Crystal	System	Theory	Bader charge of the Pd atom (defect charge +1) [e]	Bader charge of the Pd atom (defect charge 0) [e]	Bader charge of the Pd atom (defect charge -1) [e]	Bader charge of the Pd atom (defect charge -2) [e]
cadmium(II) telluride	substitutional palladium on the cadmium site	r²SCAN+rVV10	0.03	-0.01	-0.11	-0.29